Computed values

r²SCAN+D3(BJ)-ATM predicts that a neutral Au-on-La antisite in La2Au6Al (P-3m1) (27-atom cell) has an average DOS within approximately ±0.4 eV of the Fermi level of 0.358 states/eV per atom.
HSE12s gives Ir4Mo11La (Immm, no. 71) (two solute atoms near each other) (remark: doubtful: the cell's symmetry or starting geometry may have kept it from a lower structure) an average DOS within approximately ±0.4 eV of the Fermi level of 0.930 states/eV per atom.
HISS gives AlAg4Mg3 (R-3m, no. 166) an average DOS within approximately ±0.4 eV of the Fermi level of 0.222 states/eV per atom.
r²SCAN gives a (110) slab of GeSiC (I4_1md, no. 109) (thickness t = 5.9 Å) an average DOS within approximately ±0.4 eV of the Fermi level of 0.324 states/eV per atom.
LDA predicts that Bi replacing Se (Bi(Se)) (site 4 of 4) in 4H-NbSe2 (P-6m2, no. 187) (1 out of 24) (remark: doubtful: the average over energy may be far from the value at the Fermi level itself, and can even change the other way) has an average DOS within approximately ±0.4 eV of the Fermi level of 0.750 states/eV per atom.
r²SCAN+D3(BJ)-ATM gives Li replacing Zn (Li(Zn)) (next to 2 Pd and 10 Zn) in Zn8Pd (I4/mmm, no. 139) (1 out of 24) an average DOS within approximately ±0.4 eV of the Fermi level of 0.227 states/eV per atom.
HSE06 predicts that a neutral Zr-on-In antisite defect (Zr(In)) in In2Zr9Sc (P4/mmm, no. 123) (simulation box of 24 atoms) has an average DOS within approximately ±0.4 eV of the Fermi level of 0.927 states/eV per atom.
LDA gives Zr replacing Sc (Zr(Sc)) (4-fold site) in Sc8CS4 (R-3m, no. 166) (with 12.5% zirconium) an average DOS within approximately ±0.4 eV of the Fermi level of 0.593 states/eV per atom.
GGA-PBEsol predicts that Co replacing Ni (Co(Ni)) in NiMg5 (P-62m, no. 189) (1 out of 6) has an average DOS within approximately ±0.4 eV of the Fermi level of 0.499 states/eV per atom, a spin polarization P close to the Fermi level of -10.17 % and a maximum local spin moment of 0.767 μ_B.
GGA-PBEsol gives Nb replacing Ta (Nb(Ta)) in Ir2Ta (Pnma, no. 62) (1 out of 8) an average DOS within approximately ±0.4 eV of the Fermi level of 0.568 states/eV per atom.
MS1 gives Sc replacing Pt (Sc(Pt)) in moncheite (PtTe2) (1 out of 9) an average DOS within approximately ±0.4 eV of the Fermi level of 0.361 states/eV per atom.
GGA-PBEsol gives MoW2Ta3 (Cmmm, no. 65) an average DOS within approximately ±0.4 eV of the Fermi level of 0.736 states/eV per atom.
r²SCAN+rVV10 predicts that Ge replacing C (Ge(C)) in In2Ni6C (P4/mmm, no. 123) (1 out of 4) has an average DOS within approximately ±0.4 eV of the Fermi level of 0.676 states/eV per atom.
rVV10 predicts that FeCo2Ga (Fm-3m) has an average DOS within approximately ±0.4 eV of the Fermi level of 0.466 states/eV per atom, a spin polarization P close to the Fermi level of -1.40 % and a maximum local spin moment of 2.771 μ_B.
GGA-PBEsol predicts that Ni replacing Co (Ni(Co)) (site 1 of 3) in Al6Co5Ir (C2/m, no. 12) (1 out of 15) has an average DOS within approximately ±0.4 eV of the Fermi level of 0.476 states/eV per atom, a spin polarization P close to the Fermi level of 3.83 % and a maximum local spin moment of 0.122 μ_B.
optB88-vdW gives HfMoZr2Se8 (C2/m) an average DOS within approximately ±0.4 eV of the Fermi level of 0.496 states/eV per atom.